Calculated properties

PBEsol predicts that beta-GaAlO3 (remark: doubtful: it includes the strain energy of another functional's geometry) has an E_f of -2.46 eV per atom.
r2SCAN predicts that CaLaFeTiO6 in F-43m has an E_f of -3.08 eV per atom.
PBEsol gives CuInSiO4 in I212121 an E_f of -1.73 eV per atom.
PBE gives Ga5P4As in R3m (remark: doubtful: it includes the strain energy of another functional's geometry) an E_f of -0.42 eV per atom.
LDA gives BaCaSn2O6 in P4/mmm (remark: doubtful: it includes the strain energy of another functional's geometry) an E_f of -2.54 eV per atom.
RPBE gives ZrTaTi6Si8 in Pmm2 (remark: doubtful: it includes the strain energy of another functional's geometry) an E_f of -0.44 eV per atom.
PBE+D3 gives HgZn3S3Te in Cm an E_f of -0.55 eV per atom.
rSCAN predicts that AgCuO in Cmme (remark: doubtful: it includes the strain energy of another functional's geometry) has an E_f of -0.32 eV per atom.
PBE gives Sr2SnNbO6 in P4/mmm an E_f of -2.46 eV per atom.
PBE gives MnFe2Pd4Ni5 in Pmm2 (remark: doubtful: it includes the strain energy of another functional's geometry) an E_f of -0.08 eV per atom.
PBEsol gives theta-Ga2Cu an E_f of 0.01 eV per atom.
PBE gives Nb5Ni4Cu4 in I4/m an E_f of 0.07 eV per atom.